Computed values

crystal; symmetry; case; functional; remark; result
Hf3S2SeTe3; Cm; -; MS0; -; mean density of states in a window of roughly ±0.4 eV centred on EF 0.155 states/eV per atom
Mg3Gd; Fm-3m; neutral Gd vacancy, 32-atom cell; r2SCAN meta-GGA; not the ground state; "mean density of states in a window of roughly ±0.4 eV centred on EF 0.470 states/eV per atom; spin polarization near EF -2.43 %; total magnetic moment per cell 52.04 Bohr magnetons; largest on-site spin moment 7.311 Bohr magnetons"
ScFe4Al8; I4/mmm; Ni substituting for Fe, 1 in 8; r2SCAN meta-GGA; -; "mean density of states in a window of roughly ±0.4 eV centred on EF 0.452 states/eV per atom; spin polarization near EF -31.42 %; total magnetic moment per cell 11.22 Bohr magnetons; largest on-site spin moment 1.934 Bohr magnetons"
CaNiGa6; P4/mmm; In_Ga (9-fold site), 1 in 24; HSE06 hybrid DFT; -; mean density of states in a window of roughly ±0.4 eV centred on EF 0.235 states/eV per atom